r2SCAN meta-GGA predicts that alpha-CaAlF5 has a theoretical density of 2.95 g/cm3, an energy relative to competing phases of 5 meV/atom and a cohesive energy of 5.46 eV atom⁻¹.

DD-RSH-CAM with spin-orbit coupling predicts that BaPbS2 (space group Amm2) has a theoretical smallest vertical gap relative to the band gap Eg, both from DD-RSH-CAM of 0.00 eV.